DFT results

When Al2 O5 V1 (Cmcm, no. 63) is calculated with DFT-r2SCAN (remark: the magnetic order is undecided), the maximum atomic magnetic moment μ<sub>max</sub> is 0.77 Bohr magnetons and the FM stabilisation energy against the most favourable competing order is 1 meV per magnetic atom.

When H4 K2 Mn3 O12 P4 (R-3m, no. 166) is calculated with r2SCAN+U, the maximum atomic magnetic moment μ<sub>max</sub> is 4.31 Bohr magnetons, the net magnetization is 0.00 T and the FM stabilisation energy against the most favourable competing order is -15 meV per magnetic atom.

When Mo2 Ti2 V1 (R-3m, no. 166) is calculated with DFT-r2SCAN (remark: the magnetic order is undecided), the maximum atomic magnetic moment μ<sub>max</sub> is 0.31 Bohr magnetons, the net magnetization is 0.09 T, the magnitude of the spin polarisation P at the Fermi energy is 0.00 % and the FM stabilisation energy against the most favourable competing order is -3 meV per magnetic atom.

When Ir1 O4 Y1 (P2<sub>1</sub>/c, no. 14) is calculated with DFT-r2SCAN, the maximum atomic magnetic moment μ<sub>max</sub> is 0.71 Bohr magnetons, the net magnetization is 0.00 T and the FM stabilisation energy against the most favourable competing order is -41 meV per magnetic atom.

When Mn1 Pt1 Zn2 (Fm-3m, no. 225) is calculated with DFT-r2SCAN, the maximum atomic magnetic moment μ<sub>max</sub> is 3.91 Bohr magnetons, the net magnetization is 0.81 T, the magnitude of the spin polarisation P at the Fermi energy is 2 % and the FM stabilisation energy against the most favourable competing order is 124 meV per magnetic atom.

When alpha-MnMoO<sub>4</sub> is calculated with r2SCAN+U, the maximum atomic magnetic moment μ<sub>max</sub> is 4.16 Bohr magnetons, the net magnetization is 0.00 T and the FM stabilisation energy against the most favourable competing order is -4 meV per magnetic atom.

When B1 Co1 Mn1 (Fmmm, no. 69) is calculated with DFT-r2SCAN, the maximum atomic magnetic moment μ<sub>max</sub> is 2.86 Bohr magnetons, the net magnetization is 0.80 T, the magnitude of the spin polarisation P at the Fermi energy is 52 % and the FM stabilisation energy against the most favourable competing order is -25 meV per magnetic atom.

When Mo1 O6 V3 (R3, no. 146) is calculated with DFT-HSE06, the maximum atomic magnetic moment μ<sub>max</sub> is 1.54 Bohr magnetons, the net magnetization is 0.00 T and the FM stabilisation energy against the most favourable competing order is -100 meV per magnetic atom.

We ran DFT-r2SCAN on MgFe2PdO6 (R3) and found that its maximum atomic magnetic moment μ<sub>max</sub> is 3.81 Bohr magnetons, its net magnetization is 0.00 T and its FM stabilisation energy against the most favourable competing order is -149 meV per magnetic atom.

When Mo2 O6 V1 (Pmn2<sub>1</sub>, no. 31) is calculated with r2SCAN+U, the maximum atomic magnetic moment μ<sub>max</sub> is 1.10 Bohr magnetons, the net magnetization is 0.59 T, the magnitude of the spin polarisation P at the Fermi energy is 100 % and the FM stabilisation energy against the most favourable competing order is 14 meV per magnetic atom.

We ran DFT-r2SCAN on MgMnSe2 (R-3m) and found that its maximum atomic magnetic moment μ<sub>max</sub> is 4.45 Bohr magnetons, its net magnetization is 0.00 T and its FM stabilisation energy against the most favourable competing order is -21 meV per magnetic atom.

We ran DFT-r2SCAN on CoBe8 (I4/mmm) (remark: the magnetic order is undecided) and found that its maximum atomic magnetic moment μ<sub>max</sub> is 0.55 Bohr magnetons, its net magnetization is 0.08 T, its magnitude of the spin polarisation P at the Fermi energy is 19 % and its FM stabilisation energy against the most favourable competing order is 2 meV per magnetic atom.

We ran r2SCAN+U on RaCaCu2O4 (P4/mmm) and found that its maximum atomic magnetic moment μ<sub>max</sub> is 0.53 Bohr magnetons, its net magnetization is 0.00 T and its FM stabilisation energy against the most favourable competing order is -119 meV per magnetic atom.

We ran DFT-r2SCAN on Fe2 Mn1 (Cmcm, no. 63) (remark: the magnetic order is undecided) and found that its maximum atomic magnetic moment μ<sub>max</sub> is 3.61 Bohr magnetons, its net magnetization is 2.78 T and its magnitude of the spin polarisation P at the Fermi energy is 52 %.

We ran DFT-r2SCAN on VW2B4 (Immm) and found that its maximum atomic magnetic moment μ<sub>max</sub> is 0.47 Bohr magnetons, its net magnetization is 0.00 T, its magnitude of the spin polarisation P at the Fermi energy is 0.00 % and its FM stabilisation energy against the most favourable competing order is -11 meV per magnetic atom.

When Ge1 Hf1 Ti2 (Cmcm, no. 63) is calculated with DFT-r2SCAN, the maximum atomic magnetic moment μ<sub>max</sub> is 0.63 Bohr magnetons, the net magnetization is 0.00 T, the magnitude of the spin polarisation P at the Fermi energy is 0.00 % and the FM stabilisation energy against the most favourable competing order is -18 meV per magnetic atom.

We ran r2SCAN+U on Ba2 Cu1 O7 Si2 (P-42<sub>1</sub>m, no. 113) and found that its maximum atomic magnetic moment μ<sub>max</sub> is 0.73 Bohr magnetons, its net magnetization is 0.00 T and its FM stabilisation energy against the most favourable competing order is -4 meV per magnetic atom.

We ran r2SCAN+U on Fe1 O8 P2 Sr1 Zn1 (P-1, no. 2) and found that its maximum atomic magnetic moment μ<sub>max</sub> is 3.42 Bohr magnetons, its net magnetization is 0.00 T and its FM stabilisation energy against the most favourable competing order is -1 meV per magnetic atom.

When Mg3 O24 P6 V4 (P-1, no. 2) is calculated with r2SCAN+U, the maximum atomic magnetic moment μ<sub>max</sub> is 1.51 Bohr magnetons, the net magnetization is 0.00 T and the FM stabilisation energy against the most favourable competing order is -10 meV per magnetic atom.

When As2 Ba3 Cr2 O5 Sc2 (I4/mmm, no. 139) is calculated with DFT-r2SCAN, the maximum atomic magnetic moment μ<sub>max</sub> is 3.19 Bohr magnetons, the net magnetization is 0.00 T, the magnitude of the spin polarisation P at the Fermi energy is 0.00 % and the FM stabilisation energy against the most favourable competing order is -82 meV per magnetic atom.

When F6 Li2 Mn1 Zn1 (R-3, no. 148) is calculated with DFT-r2SCAN, the maximum atomic magnetic moment μ<sub>max</sub> is 4.25 Bohr magnetons, the net magnetization is 0.00 T and the FM stabilisation energy against the most favourable competing order is -1 meV per magnetic atom.

When hedenbergite (CaFeSi<sub>2</sub>O<sub>6</sub>) is calculated with r2SCAN+U, the maximum atomic magnetic moment μ<sub>max</sub> is 3.48 Bohr magnetons, the net magnetization is 0.00 T and the FM stabilisation energy against the most favourable competing order is -1.7 meV per magnetic atom.

When Cr1 S3 Sm1 (Pnma, no. 62) is calculated with r2SCAN+rVV10 (remark: 4f moments left out), the maximum atomic magnetic moment μ<sub>max</sub> is 2.68 Bohr magnetons, the net magnetization is 0.00 T and the FM stabilisation energy against the most favourable competing order is -27 meV per magnetic atom.

We ran DFT-r2SCAN on Ca3 Fe2 O12 Si1 Zr2 (I4<sub>1</sub>/acd, no. 142) and found that its maximum atomic magnetic moment μ<sub>max</sub> is 3.67 Bohr magnetons, its net magnetization is 0.00 T and its FM stabilisation energy against the most favourable competing order is -21 meV per magnetic atom.

We ran r2SCAN+rVV10 on Y4BSe3 (R-3m) (remark: the magnetic order is undecided) and found that its maximum atomic magnetic moment μ<sub>max</sub> is 0.29 Bohr magnetons, its net magnetization is 0.03 T, its magnitude of the spin polarisation P at the Fermi energy is 44 % and its FM stabilisation energy against the most favourable competing order is -1 meV per magnetic atom.

When double perovskite Tb<sub>2</sub>NiMnO<sub>6</sub> is calculated with r2SCAN+U (remark: 4f moments left out), the maximum atomic magnetic moment μ<sub>max</sub> is 2.71 Bohr magnetons, the net magnetization is 0.53 T and the FM stabilisation energy against the most favourable competing order is 15 meV per magnetic atom.

We ran DFT-r2SCAN on Ga1 Mn3 N1 (Pm-3m, no. 221) and found that its maximum atomic magnetic moment μ<sub>max</sub> is 3.14 Bohr magnetons, its net magnetization is 0.64 T, its magnitude of the spin polarisation P at the Fermi energy is 14 % and its FM stabilisation energy against the most favourable competing order is -108 meV per magnetic atom. Experiment gives it an ordered moment of 2.34 μB (cubic, for Mn, 4.2 K).

We ran DFT-r2SCAN on Mn2Pd4GaSb (P4/mmm) and found that its maximum atomic magnetic moment μ<sub>max</sub> is 4.24 Bohr magnetons, its net magnetization is 0.80 T, its magnitude of the spin polarisation P at the Fermi energy is 7 % and its FM stabilisation energy against the most favourable competing order is 8 meV per magnetic atom.

We ran DFT-r2SCAN on Ge4 Ni15 Rh1 (P4/mmm, no. 123) (remark: the magnetic order is undecided) and found that its maximum atomic magnetic moment μ<sub>max</sub> is 0.97 Bohr magnetons, its net magnetization is 0.27 T, its magnitude of the spin polarisation P at the Fermi energy is 59 % and its FM stabilisation energy against the most favourable competing order is 1 meV per magnetic atom.

We ran DFT-r2SCAN on CrB-type ScGa (remark: the magnetic order is undecided) and found that its maximum atomic magnetic moment μ<sub>max</sub> is 0.09 Bohr magnetons, its net magnetization is 0.05 T, its magnitude of the spin polarisation P at the Fermi energy is 23 % and its FM stabilisation energy against the most favourable competing order is 1 meV per magnetic atom.

We ran DFT-r2SCAN on Ni1 Rh2 (Immm, no. 71) and found that its maximum atomic magnetic moment μ<sub>max</sub> is 0.82 Bohr magnetons, its net magnetization is 0.51 T, its magnitude of the spin polarisation P at the Fermi energy is 21 % and its FM stabilisation energy against the most favourable competing order is 6 meV per magnetic atom.

When Cu5 O10 V2 (P-1, no. 2) is calculated with r2SCAN+U, the maximum atomic magnetic moment μ<sub>max</sub> is 0.68 Bohr magnetons, the net magnetization is 0.00 T and the FM stabilisation energy against the most favourable competing order is -20 meV per magnetic atom.